| crystal | space group | case | functional | remark | result |
|---|---|---|---|---|---|
| RhCuAl4 | I422 | - | DFT (PBEsol) | doubtful | electronic DOS in a window of about ±0.2 eV centered on the Fermi energy 0.358 states/eV per atom |
| Si6Ge3CSn2 | P1, no. 1 | neutral C-on-Ge antisite defect (next to 1 C), 36-atom cell, from the pure elements | DFT (PBE) | doubtful: it includes the strain energy of another functional's geometry | formation energy E_f 2.05 eV |
| AlN | Fm-3m | C substituting for N, 6.25% C | DFT (PBEsol) | - | lattice parameter along the a axis 4.059 angstrom; mean distance between the dopant and its 6 nearest neighbours 2.028 angstrom; per-atom volume change ΔV/V0 1.082 % |
| In2CS | R3m, no. 160 | (11-20) facet, 9.6 Å film | PET-OMat-S (machine-learned potential) | - | specific surface energy 0.70 J/m2 |
| In4Te2SeS | Cm, no. 8 | nanosheet, 1 layer | PBE+D3(BJ) | doubtful | electron affinity χ 4.16 eV |
| LaMnRuSi2 | I-4m2 | (100) surface, 4.1 Å film | WC | - | electronic DOS in a window of about ±0.2 eV centered on the Fermi energy 0.877 states/eV per atom; spin polarization near EF -10.26 %; highest spin moment of any atom 3.452 Bohr magnetons |
| Heusler ZrCu2Al | - | (1 1 0) facet, 6.6 Å film | EAM (force field) | - | specific surface energy 1.66 J/m2 |
| β-Bi2Pd | - | - | r²SCAN+D3(BJ) | - | electronic DOS in a window of about ±0.4 eV centered on the Fermi energy 0.384 states/eV per atom |